Simulation summary

We ran r2SCAN+rVV10 on K2PdBr2Cl4 (I4/mmm) and found that its average QTAIM atomic volume of K is 21.4 Å3, its average QTAIM atomic volume of Pd is 12.9 Å3, its average QTAIM atomic volume of Br is 33.0 Å3 and its average QTAIM atomic volume of Cl is 28.9 Å3.
When IrTi3Zr2 (#194) is calculated with DFT (r2SCAN), the Im ε_inter at ħω = 0.5 eV is 94, the Im ε_inter at ħω = 0.75 eV is 70, the Im ε_inter at ħω = 1 eV is 56, the Im ε_inter at ħω = 1.25 eV is 46, the Im ε_inter at ħω = 1.5 eV is 37 and the Im ε_inter at ħω = 2 eV is 20.
We ran r2SCAN+rVV10 on InMgTe2 (#166) and found that its second-order elastic constant C11 is 83.1 GPa, its second-order elastic constant C12 is 29.9 GPa, its second-order elastic constant C13 is 34.2 GPa, its second-order elastic constant C33 is 85.4 GPa, its second-order elastic constant C44 is 34.1 GPa and its second-order elastic constant C14 is 7.3 GPa.
When C3H10CuO8 (#2) is calculated with r2SCAN+rVV10, the 2p orbital population per O atom (occupied states) is 4.9 and the VBM-referenced center of mass of the occupied O 2p partial DOS is -4.56 eV.